First-principles data

Q: What does vdW-DF-C09 give for CaCu4Tl (F-43m)?
A: The polycrystalline Poisson's ratio ν (Hill average) is 0.302, the polycrystalline P-wave velocity is 4.215 km s⁻¹, the polycrystalline shear wave velocity is 2.243 km s⁻¹ and the Debye temperature (elastic) is 299.4 K.

Q: What does DFT (PBEsol) give for MoSi2Ta (Pmm2)?
A: The polycrystalline Poisson's ratio ν (Hill average) is 0.386, the polycrystalline P-wave velocity is 5.398 km s⁻¹, the polycrystalline shear wave velocity is 2.329 km s⁻¹ and the Debye temperature (elastic) is 317.6 K.

Task: estimate the DFT (PBEsol) result for TaV2Pd9 (P-3m1).
Answer: polycrystalline Poisson's ratio ν (Hill average) 0.298, polycrystalline P-wave velocity 5.421 km s⁻¹, polycrystalline shear wave velocity 2.906 km s⁻¹ and Debye temperature (elastic) 396.4 K

Task: estimate the DFT (PBEsol) result for calcium hexafluoroplumbate (R-3) (remark: doubtful: two programs disagree under PBEsol).
Answer: polycrystalline Poisson's ratio ν (Hill average) -0.010

Task: estimate the DFT (r2SCAN) result for Ga2NSc6 (Fm-3m).
Answer: polycrystalline Poisson's ratio ν (Hill average) 0.234, polycrystalline P-wave velocity 6.164 km s⁻¹, polycrystalline shear wave velocity 3.633 km s⁻¹ and Debye temperature (elastic) 450.2 K

Q: What does hybrid DFT (HSE06) give for Zr4AlN3 (Pm-3m)?
A: The polycrystalline Poisson's ratio ν (Hill average) is 0.256, the polycrystalline P-wave velocity is 7.165 km s⁻¹, the polycrystalline shear wave velocity is 4.102 km s⁻¹ and the Debye temperature (elastic) is 563.8 K.

Q: What does DFT (PBEsol) give for F6MgPd (Fm-3m)?
A: The polycrystalline Poisson's ratio ν (Hill average) is 0.310, the polycrystalline P-wave velocity is 5.994 km s⁻¹, the polycrystalline shear wave velocity is 3.143 km s⁻¹ and the Debye temperature (elastic) is 428.6 K.

Q: What does DFT (PBEsol) give for Ba2MgSeO6 (Fm-3m)?
A: The polycrystalline Poisson's ratio ν (Hill average) is 0.242, the polycrystalline P-wave velocity is 6.103 km s⁻¹, the polycrystalline shear wave velocity is 3.561 km s⁻¹ and the Debye temperature (elastic) is 507.1 K.

Q: What does LDA+U give for aluminum orthovanadate (F-43m)?
A: The polycrystalline Poisson's ratio ν (Hill average) is 0.406, the polycrystalline P-wave velocity is 8.185 km s⁻¹, the polycrystalline shear wave velocity is 3.258 km s⁻¹ and the Debye temperature (elastic) is 398.6 K.

Task: estimate the DFT (PBEsol) result for TiRuCoGa (F-43m).
Answer: polycrystalline Poisson's ratio ν (Hill average) 0.285, polycrystalline P-wave velocity 6.427 km s⁻¹, polycrystalline shear wave velocity 3.522 km s⁻¹ and Debye temperature (elastic) 499.7 K

Task: estimate the DFT (PBEsol) result for BaInLa2N (P4/mmm).
Answer: polycrystalline Poisson's ratio ν (Hill average) 0.259, polycrystalline P-wave velocity 3.943 km s⁻¹, polycrystalline shear wave velocity 2.248 km s⁻¹ and Debye temperature (elastic) 244.9 K

Task: estimate the DFT (r2SCAN) result for VRhSn (F-43m).
Answer: polycrystalline Poisson's ratio ν (Hill average) 0.358, polycrystalline P-wave velocity 5.270 km s⁻¹, polycrystalline shear wave velocity 2.479 km s⁻¹ and Debye temperature (elastic) 315.9 K

Q: What does hybrid DFT (HSE06) give for Sr2ScAuO6 (Fm-3m)?
A: The polycrystalline Poisson's ratio ν (Hill average) is 0.260, the polycrystalline P-wave velocity is 6.527 km s⁻¹, the polycrystalline shear wave velocity is 3.717 km s⁻¹ and the Debye temperature (elastic) is 525.5 K.

Task: estimate the DFT (PBEsol) result for La2ScY (Pmmm) (remark: doubtful: it relaxed to a cell whose proportions differ from the given one's by over 8%).
Answer: polycrystalline Poisson's ratio ν (Hill average) 0.249, polycrystalline P-wave velocity 3.454 km s⁻¹, polycrystalline shear wave velocity 1.996 km s⁻¹ and Debye temperature (elastic) 210.8 K

Task: estimate the SG4 result for NbPt2 (Fd-3m).
Answer: polycrystalline Poisson's ratio ν (Hill average) 0.288, polycrystalline P-wave velocity 5.222 km s⁻¹, polycrystalline shear wave velocity 2.849 km s⁻¹ and Debye temperature (elastic) 373.9 K

Q: What does DFT (PBEsol) give for Cd3MnTe4 (P-43m) (remark: not the ground state)?
A: The polycrystalline Poisson's ratio ν (Hill average) is 0.357, the polycrystalline P-wave velocity is 3.242 km s⁻¹, the polycrystalline shear wave velocity is 1.528 km s⁻¹ and the Debye temperature (elastic) is 159.6 K.